DFT results

- Ca-substituted ZnO in the zinc blende structure, with a Ca cation site fraction of 4.17%, σ = 0, single SQS configuration, Zn46Ca2O48: r2SCAN+rVV10 (remark: not checked against measurements) energy relative to the wurtzite phase 19.9 meV per formula unit
- cluster of 6 Zn atoms on the clean Ti termination of TiN(111), most favorable lying-down configuration: GGA-PBEsol (remark: the slab's magnetism may be an artefact) shortest Zn-Zn distance within the cluster 2.63 Å, shortest distance to a surface Ti atom 2.52 Å, net Bader charge on the cluster -2.66 e, net Hirshfeld spin moment on the cluster 0.0 μB, adhesion energy against the free cluster frozen in this shape (positive if bound) 11.04 eV
- gas-phase ion-pair formation e⁻ + MoO2Cl2(NHMe2) → MoOCl2(NHMe2)⁺ + O⁻ + e⁻: B2GP-PLYP-D3(BJ)//ωB97X-D3(BJ) (remark: not checked against measurements) thermochemical threshold energy at 0 K 11.63 eV
- 4% biaxially tensile-strained free-standing ML 2H-MoS2 containing one S_Mo defect: dielectric-dependent range-separated hybrid r2SCAN (remark: a charge is only barely stable; such values missed their lab check) transition level above valence band (+1/0) 0.09 eV, transition level below conduction band (+1/0) 1.66 eV, transition level relative to the vacuum level (+1/0) -6.27 eV
- amorphous SiO2 with 4.1 OH per 100 Å² of surface, reaction [C5H9O2]* + HfCp(NMe2)3 → NMe2* + [C5H9O2]Hf(C5H5)(NMe2)2 (HfCp(NMe2)3 = (cyclopentadienyl)tris(dimethylamido)hafnium) at a full inhibitor layer of pivalic acid (bound by tBuCOOH + OH* → C5H9O2* + H2O; 2.8 per nm²), less one molecule per cell,, in-plane cell area 1.45 nm², pressure of the gas 10 Pa: transition-state theory on ωB97M-V//r2SCAN+rVV10 (remark: not checked against measurements; from a constrained structure, not a true saddle; one patch of a glass that a learned potential made; the slab has a lower form; with estimated vibrations) log10 of the net rate per site in s⁻¹, ignoring competing reactions (150 °C) -10.6, log10 of the net rate per site in s⁻¹, ignoring competing reactions (250 °C) -9.5, log10 of the net rate per site in s⁻¹, ignoring competing reactions (350 °C) -8.7
- covellite CuS (P63/mmc), r2SCAN structure: r2SCAN + Boltzmann transport with a constant relaxation time (remark: this method missed its lab check on Hall coefficients for a constant mean free path; so anisotropic that a polycrystal's value can lie far from the mean) ordinary weak-field Hall coefficient at 295 K (negative if electron-like) (field along a) 3.67 ×10⁻¹⁰ m³/C, ordinary weak-field Hall coefficient at 295 K (negative if electron-like) (field along c) 6.60 ×10⁻¹⁰ m³/C, ordinary weak-field Hall coefficient at 295 K (negative if electron-like) (averaged over directions) 4.65 ×10⁻¹⁰ m³/C
- interstitial oxygen in amorphous indium gallium zinc oxide (In:Ga:Zn = 2:1:1), site relaxing to a peroxide at q = 0, d(O–Ga) = 2.01 Å and d(O–In) = 2.18 Å on the first O, d(O–In) = 2.20, 2.21, 2.60 Å on the second: r²SCAN (remark: a learned potential made the glass; not checked against measurements, and a related check on crystals missed; a single hole may be bound too weakly; one site in one model) transition level below conduction band (0/-1) 0.30 eV, transition level below conduction band (-1/-2) 0.62 eV, transition level above valence band (0/-1) 1.09 eV, transition level above valence band (-1/-2) 0.77 eV
- isolated He⁰–Be⁰ atom pair, lowest-energy electronic state found: scalar-relativistic r2SCAN highest occupied orbital energy (0.05 Å apart) -6.77 eV, highest occupied orbital energy (0.07 Å apart) -6.86 eV, highest occupied orbital energy (0.1 Å apart) -6.95 eV, highest occupied orbital energy (0.125 Å apart) -6.93 eV, highest occupied orbital energy (0.15 Å apart) -7.57 eV, highest occupied orbital energy (0.2 Å apart) -7.64 eV
- one F atom replacing one O atom in a-InGaZnO4 at a reduced density of 4.75 g/cm³, O site, originally CN = 3 with r(O–Ga) = 1.83, 1.85 Å and r(O–Zn) = 1.90 Å, E_C − E_F = 0, w.r.t. ½F2 and ½O2: DD-PBE0 (remark: a learned potential made the glass; not checked against measurements; one site in one model) formation energy (charge +1) 0.09 eV, formation energy (charge -1) -0.28 eV
- gaseous RuOI2, name: diiodooxoruthenium: B2GP-PLYP-D3(BJ)//ωB97X-D3(BJ) (remark: not checked against measurements; probably a little low, as the bonds to iodine come out too short) anion vertical detachment energy 3.02 eV
- a free-standing (011) film of 8 cation layers cut from polar orthorhombic (Pca21) ZrO2, polar axis c, with 3 × (O replaced by NH) on each face per 38 Å² cell: LDA on r2SCAN+rVV10 geometries (remark: not checked against measurements; includes the effect of the field from its faces' net charge; it may have no barrier to the lower form; only metastable) excess energy per surface area (mean of both faces, relative to the crystal and free NH3 and H2O at 0 K) 2.988 J/m², energy relative to the bulk monoclinic (P21/c) phase and free NH3 and H2O at 0 K 922.1 meV per cation
- cubic diindium trioxide, Ca atom occupying an In lattice site (CaIn), substitutional on Wyckoff letter d (multiplicity 24), surrounded by 6 oxygen atoms averaging 2.19 Å away: DD-RSH-CAM (remark: this charge state isn't settled) distance from the Ca atom to its nearest neighbour, O (charge +1) 2.23 Å, displacement of the Ca atom from the lattice site (charge +1) 0.18 Å, distance from the Ca atom to its nearest neighbour, O (charge -1) 2.25 Å, displacement of the Ca atom from the lattice site (charge -1) 0.02 Å
- gaseous InHEt⁺, singlet, cation of: ethylhydridoindium: ωB97X-D3(BJ) Hirshfeld charge on the In atom 0.95 e, Hirshfeld charge on the lone H on the central In -0.04 e, Hirshfeld charge on the ethyl ligand 0.08 e
- gas-phase reaction AlH2I → AlH + HI: ωB97M(2)//ωB97M-V (remark: not checked against measurements) activation enthalpy at 298 K (one step) 264.5 kJ/mol
- Cu2O(100) with a bridging OH density of 5.6 nm⁻², as a model of the native oxide on Cu, reaction butanal → C4H7O* + H* (as an enolate), A = 1.43 nm² per cell: rev-vdW-DF2//r2SCAN+rVV10 (remark: not checked against measurements) reaction energy (from the separated reactants to the adsorbed products, with the surface annealed) -0.30 eV
- amorphous In-Ga-Zn-O (In:Ga:Zn = 4:2:3), Ga atom (bonded to 4 O at 1.85 to 1.92 Å) (the lower in coupling of 2 such), undefected host, quenched structure no. 2: HSE06 on r2SCAN geometries (remark: such values missed their lab check; a learned potential made the glass) quadrupole coupling C_Q of ⁷¹Ga -21.6 MHz